Relaxed structures from a DFT study of one In atom on free-standing pristine monolayer h-BN, at 6% biaxial tension

They can include metastable forms and reference structures, such as a clean host or a free molecule. Learned potentials proposed many of the starting structures, and made any amorphous part.

A slab (B36InN36, net moment 1 μB), relaxed in r2SCAN+rVV10:
73
Lattice="15.8962 0 0 -7.9481 13.7665 0 0 0 14" pbc="T T F"
N 1.313 0.758 5.641
N 3.962 0.758 5.611
N 6.611 0.758 5.608
N 9.259 0.758 5.608
N 11.907 0.758 5.608
N 14.552 0.757 5.612
B -0.022 1.537 5.644
B 2.648 1.529 5.614
B 5.289 1.524 5.61
B 7.935 1.523 5.608
B 10.583 1.524 5.608
B 13.23 1.524 5.609
N -0.015 3.063 5.595
N 2.637 3.052 5.613
N 5.286 3.053 5.61
N 7.935 3.053 5.609
N 10.584 3.053 5.608
N 13.233 3.054 5.608
B -1.339 3.822 5.602
B 1.307 3.822 5.604
B 3.963 3.819 5.61
B 6.612 3.818 5.609
B 9.26 3.818 5.608
B 11.909 3.818 5.608
N 1.312 5.349 5.605
N 3.961 5.347 5.609
N 6.611 5.347 5.609
N 9.26 5.347 5.608
N 11.909 5.348 5.607
N -1.339 5.35 5.603
B -2.663 6.113 5.606
B -0.014 6.114 5.605
B 2.636 6.112 5.607
B 5.286 6.111 5.609
B 7.936 6.112 5.609
B 10.585 6.112 5.607
N -2.662 7.642 5.605
N -0.013 7.642 5.605
N 2.636 7.641 5.607
N 5.286 7.64 5.608
N 7.935 7.64 5.609
N 10.585 7.641 5.607
B -3.986 8.405 5.606
B -1.338 8.406 5.606
B 1.312 8.406 5.606
B 3.961 8.405 5.608
B 6.611 8.404 5.609
B 9.261 8.405 5.609
N -3.985 9.933 5.603
N -1.337 9.936 5.605
N 1.312 9.936 5.606
N 3.961 9.935 5.607
N 6.61 9.933 5.609
N 9.26 9.934 5.608
B -5.308 10.697 5.602
B -2.662 10.699 5.605
B -0.013 10.7 5.606
B 2.636 10.7 5.607
B 5.285 10.698 5.607
B 7.935 10.696 5.611
N -5.304 12.223 5.594
N -2.661 12.229 5.604
N -0.013 12.23 5.607
N 2.636 12.23 5.607
N 5.284 12.229 5.605
N 7.932 12.226 5.615
B -6.628 12.98 5.64
B -3.985 12.989 5.603
B -1.337 12.994 5.607
B 1.311 12.995 5.607
B 3.959 12.996 5.607
B 6.606 12.993 5.607
In 0.844 0.493 8.406

A slab (B36InN36, net moment 1 μB), relaxed in r2SCAN+rVV10:
73
Lattice="15.8962 0 0 -7.9481 13.7665 0 0 0 14" pbc="T T F"
N 1.325 0.766 5.609
N 3.971 0.767 5.604
N 6.618 0.767 5.604
N 9.267 0.767 5.605
N 11.916 0.767 5.609
N 14.565 0.767 5.638
B 0.003 1.546 5.639
B 2.647 1.533 5.606
B 5.294 1.532 5.605
B 7.942 1.532 5.605
B 10.588 1.532 5.607
B 13.229 1.538 5.612
N -0.004 3.072 5.592
N 2.645 3.062 5.604
N 5.293 3.061 5.605
N 7.942 3.061 5.605
N 10.591 3.061 5.607
N 13.24 3.061 5.609
B -1.326 3.831 5.601
B 1.32 3.83 5.598
B 3.968 3.827 5.605
B 6.617 3.826 5.605
B 9.265 3.827 5.606
B 11.914 3.828 5.607
N -1.331 5.357 5.601
N 1.32 5.358 5.6
N 3.968 5.356 5.603
N 6.617 5.355 5.604
N 9.267 5.355 5.605
N 11.916 5.355 5.605
B -2.655 6.121 5.603
B -0.005 6.122 5.601
B 2.644 6.122 5.602
B 5.292 6.121 5.603
B 7.941 6.12 5.605
B 10.591 6.12 5.605
N -2.656 7.65 5.603
N 5.292 7.649 5.603
N 7.942 7.649 5.605
N 10.592 7.649 5.604
N -0.006 7.651 5.602
N 2.643 7.65 5.602
B -3.98 8.414 5.604
B -1.331 8.415 5.603
B 1.319 8.415 5.602
B 3.967 8.414 5.602
B 6.617 8.414 5.605
B 9.267 8.413 5.605
N -3.98 9.944 5.603
N -1.331 9.944 5.603
N 1.318 9.944 5.602
N 3.966 9.942 5.6
N 6.617 9.943 5.604
N 9.268 9.942 5.605
B -5.304 10.707 5.603
B -2.655 10.709 5.603
B -0.006 10.709 5.603
B 2.642 10.707 5.601
B 5.289 10.706 5.599
B 7.943 10.705 5.607
N -5.303 12.238 5.601
N -2.655 12.239 5.603
N -0.006 12.239 5.603
N 2.642 12.238 5.601
N 5.285 12.232 5.591
N 7.946 12.234 5.61
B -6.625 13.001 5.603
B -3.978 13.004 5.603
B -1.33 13.004 5.604
B 1.318 13.003 5.604
B 3.966 12.997 5.6
B 6.609 12.989 5.638
In 15.039 0.491 8.409

A slab (B36InN36, net moment 1 μB), relaxed in r2SCAN+rVV10:
73
Lattice="15.8962 0 0 -7.9481 13.7665 0 0 0 14" pbc="T T F"
N 1.321 0.743 5.612
N 3.968 0.747 5.603
N 6.617 0.748 5.605
N 9.265 0.748 5.605
N 11.913 0.747 5.602
N 14.556 0.74 5.593
B -0.016 1.497 5.64
B 2.646 1.51 5.605
B 5.293 1.513 5.604
B 7.941 1.513 5.605
B 10.589 1.512 5.605
B 13.237 1.506 5.602
N -0.009 3.042 5.639
N 2.648 3.041 5.611
N 5.294 3.042 5.606
N 7.942 3.042 5.606
N 10.59 3.042 5.606
N 13.239 3.042 5.61
B -1.344 3.813 5.612
B 1.326 3.821 5.641
B 3.97 3.808 5.608
B 6.617 3.808 5.606
B 9.265 3.807 5.606
B 11.911 3.808 5.608
N -1.333 5.337 5.61
N 1.319 5.347 5.592
N 3.968 5.338 5.605
N 6.617 5.337 5.606
N 9.265 5.337 5.607
N 11.914 5.337 5.608
B -2.66 6.104 5.608
B -0.003 6.106 5.601
B 2.643 6.106 5.599
B 5.291 6.102 5.606
B 7.94 6.102 5.606
B 10.588 6.102 5.607
N -2.658 7.631 5.606
N -0.008 7.633 5.602
N 2.643 7.634 5.601
N 5.291 7.631 5.604
N 7.94 7.631 5.606
N 10.59 7.631 5.607
B -3.982 8.395 5.606
B -1.332 8.396 5.605
B 1.318 8.397 5.602
B 3.967 8.397 5.603
B 6.615 8.396 5.605
B 9.264 8.396 5.606
N -3.982 9.924 5.606
N -1.332 9.925 5.605
N 1.317 9.926 5.603
N 3.966 9.926 5.603
N 6.615 9.925 5.604
N 9.265 9.924 5.606
B -5.307 10.688 5.606
B -2.657 10.689 5.605
B -0.008 10.69 5.604
B 2.642 10.69 5.603
B 5.29 10.689 5.603
B 7.94 10.69 5.606
N -5.306 12.217 5.606
N -2.657 12.219 5.605
N -0.008 12.22 5.604
N 2.641 12.22 5.603
N 5.289 12.217 5.601
N 7.94 12.218 5.606
B -6.63 12.98 5.608
B -3.981 12.982 5.605
B -1.332 12.984 5.605
B 1.317 12.984 5.604
B 3.965 12.983 5.603
B 6.612 12.981 5.6
In 0.458 2.782 8.408

A slab (B36InN36, net moment 1 μB), relaxed in r2SCAN+rVV10:
73
Lattice="15.8962 0 0 -7.9481 13.7665 0 0 0 14" pbc="T T F"
N 1.314 0.762 5.637
N 3.974 0.759 5.59
N 6.616 0.762 5.599
N 9.262 0.762 5.601
N 11.909 0.762 5.599
N 14.551 0.759 5.591
B -0.027 1.528 5.637
B 2.656 1.528 5.637
B 5.293 1.526 5.597
B 7.939 1.527 5.601
B 10.586 1.527 5.601
B 13.232 1.526 5.598
N -0.013 3.063 5.609
N 2.641 3.063 5.609
N 5.29 3.058 5.603
N 7.938 3.057 5.602
N 10.587 3.057 5.602
N 13.235 3.058 5.604
B -1.339 3.825 5.606
B 1.314 3.827 5.603
B 3.967 3.825 5.606
B 6.614 3.822 5.604
B 9.262 3.821 5.603
B 11.911 3.822 5.604
N -1.337 5.354 5.604
N 1.314 5.353 5.601
N 3.965 5.354 5.604
N 6.614 5.352 5.604
N 9.263 5.352 5.604
N 11.911 5.352 5.604
B -2.661 6.117 5.604
B -0.012 6.118 5.603
B 2.641 6.118 5.603
B 5.29 6.117 5.604
B 7.938 6.116 5.604
B 10.587 6.116 5.604
N -2.661 7.647 5.604
N -0.011 7.647 5.603
N 2.639 7.647 5.603
N 5.289 7.647 5.604
N 7.938 7.646 5.604
N 10.587 7.646 5.605
B -3.985 8.41 5.604
B -1.336 8.411 5.603
B 1.314 8.411 5.603
B 3.964 8.411 5.603
B 6.614 8.41 5.604
B 9.262 8.409 5.605
N -3.985 9.94 5.604
N -1.335 9.941 5.603
N 1.314 9.94 5.602
N 3.964 9.941 5.603
N 6.613 9.94 5.604
N 9.262 9.94 5.606
B -5.308 10.702 5.606
B -2.659 10.705 5.603
B -0.01 10.705 5.602
B 2.639 10.705 5.602
B 5.287 10.705 5.603
B 7.937 10.702 5.606
N -5.309 12.234 5.608
N -2.658 12.234 5.6
N -0.01 12.234 5.601
N 2.638 12.234 5.601
N 5.287 12.234 5.6
N 7.938 12.234 5.608
B -6.634 12.986 5.611
B -3.978 13.001 5.599
B -1.333 13 5.6
B 1.314 13 5.601
B 3.962 13 5.601
B 6.607 13.001 5.599
In 1.314 1.299 8.41
